DFT results

We ran DD-RSH-CAM on ZnTa2O6 (space group Imm2) and found that its theoretical lowest direct bandgap is 5.584 eV. Measurements on ZnTa2O6 (Pbcn) find a band gap of 4.36 eV.
We ran r2SCAN+D3(BJ)-ATM on LaZrBiO6 (space group P312) (using the LaZrSbO6 cell parameters) and found that its static k value is 18.9.